With HSE06 hybrid DFT, we obtain for Ag2La4HgSn in Pmmm a calculated band gap E_g of 0.0 eV. With DFT (PBEsol), we obtain for monoclinic B3 C4 Lu4 in P2/m, No. 10 an a of 3.362 Å, a unit-cell parameter b of 3.442 Å and a unit-cell edge length c of 11.67 Å. Calculations on tetragonal Ag1 Pt6 Zr1 in P4/mmm, No. 123 with DFT-LDA yield a D(E) averaged from about 0.4 eV below to about 0.4 eV above E_F of 0.791 states/eV per atom. Calculations on a Se substitutional on P (site 2 of 2) in triclinic H3 O6 P2 Rb1 in P-1, No. 2 (1-in-4 replacement) with r²SCAN+rVV10 (remark: doubtful: it includes the strain energy of another functional's geometry) yield an energy of substitution of 5.9 eV. With r2SCAN meta-GGA, we obtain for the (3 1 1) fluorite-type AuIn₂ surface (5.9 Å slab) a D(E) averaged from about 0.2 eV below to about 0.2 eV above E_F of 0.538 states/eV per atom. With BLYP, we obtain for trigonal Al3 Cu2 in P-3m1, No. 164 a D(E) averaged from about 0.4 eV below to about 0.4 eV above E_F of 0.276 states/eV per atom. With r²SCAN+D3(BJ), we obtain for a two-dimensional structure of orthorhombic Bi1 Ni1 Zr1 in Cmcm, No. 63 (1 ML) a D(E) averaged from about 0.2 eV below to about 0.2 eV above E_F of 0.531 states/eV per atom. Calculations on monoclinic Ir1 O4 Rb4 in C2/m, No. 12 with HSE03 yield an electron band mass of 3.27 mₑ. Calculations on the (0 0 1) orthorhombic CaZrO₃ surface in Pnma, No. 62 (11.1 Å slab) with HSE06 hybrid DFT yield a calculated band gap E_g of 5.4 eV. With DFT-LDA, we obtain for tetragonal Al5 Mn1 Pd4 in P4/mmm, No. 123 a D(E) averaged from about 0.2 eV below to about 0.2 eV above E_F of 0.457 states/eV per atom, a spin polarization near the Fermi level of -31.00 % and a highest spin moment of any atom of 1.205 μ_B. Calculations on monoclinic S5 Se1 Ta2 W1 in Cm, No. 8 with HSE06+D3(BJ) yield a D(E) averaged from about 0.4 eV below to about 0.4 eV above E_F of 0.419 states/eV per atom. Calculations on neutral B in an interstitial position in cubic Au1 Mn3 N1 in Pm-3m, No. 221 (vs. pure elements, 35 atoms/cell) with MACE-MPA-0 (machine-learned potential) (remark: not the ground state) yield a defect formation enthalpy ΔH_f of 1.1 eV. Calculations on the (100) surface of Ir2Zn2B in P4/mbm (5.7 Å film) with HSE06 hybrid DFT (remark: doubtful: it includes the strain energy of another functional's geometry) yield a surface energy γ of 2.3 J/m^2. Calculations on a sheet of CoSBr in C2/m (1 layer) with rev-vdW-DF2 yield an electron affinity χ of 5.0 eV. Calculations on a neutral Al antisite on the Co site in tetragonal Al1 Co2 Ge1 in P4/mmm, No. 123 (32-atom host supercell) with DFT-LDA yield a D(E) averaged from about 0.4 eV below to about 0.4 eV above E_F of 0.580 states/eV per atom. Calculations on a (100)-oriented film of Au6 Hf1 Pd2 (slab thickness of about 12 Å, indexed in the ordered cell, Au atoms nearest the surface replaced with Ag) with HSE06 hybrid DFT yield a calculated band gap E_g of 0.0 eV.